Calculated properties

Q: What does r2SCAN+rVV10 give for a freestanding ZrO2 membrane with (010) faces and 6 cation layers, derived from the monoclinic P21/c polymorph (surface oxygen replaced by fluorine (2 F per O), 1 O exchanged per side per 27 Å²) (remark: not checked against measurements)?
A: The surface energy γ (mean of both faces, relative to the crystal and free HF and H2O at 0 K) is 0.32 J/m^2, the E_rel w.r.t. bulk monoclinic P21/c, HF(g) and H2O(g) at 0 K is 88.1 meV per cation, the ΔE_rxn per O exchanged for 2 F (clean-slab reference, HF consumed, H2O formed, negative if favored) is -2.151 eV, the abs(E_vac(top face) − E_vac(bottom face)) is 0.00 eV and the ionisation potential shift relative to the clean slab (measured from the bulk valence band maximum, averaged over the two faces) is 0.17 eV.

Task: estimate the r2SCAN on r2SCAN+rVV10 geometries result for a freestanding polar orthorhombic (Pmn2_1) HfO2 (100) slab with 8 cation layers (orientation given in the axes of a 3.4 × 5.1 × 3.8 Å cell, both faces clean) (remark: not checked against measurements).
Answer: surface energy γ (mean of both faces) 1.95 J/m^2, energy with respect to the bulk monoclinic (P21/c) phase 716.1 meV per cation, energy of the parent bulk crystal relative to the bulk monoclinic (P21/c) phase 125.0 meV per cation and abs(E_vac(top face) − E_vac(bottom face)) 0.01 eV

Q: What does LDA on r2SCAN+rVV10 geometries give for a freestanding (001)-oriented Hf0.5Zr0.5O2 thin film 6 cation layers thick, cut from the ferroelectric orthorhombic Pca2_1 phase (polar axis [001], Hf planes alternating with Zr planes, adsorbed F⁻ (positive face) and F on O sites (negative face), each at a coverage of 1 per 26 Å²) (remark: not checked against measurements)?
A: The surface energy γ (mean of both faces, relative to the crystal and free HF and H2O at 0 K) is 1.17 J/m^2, the E_rel w.r.t. bulk monoclinic P21/c, HF(g) and H2O(g) at 0 K is 365.5 meV per cation, the energy of the parent bulk crystal relative to the bulk monoclinic (P21/c) phase is 43.9 meV per cation and the vacuum level (VL) offset of the +P face with respect to the −P face is -0.90 eV.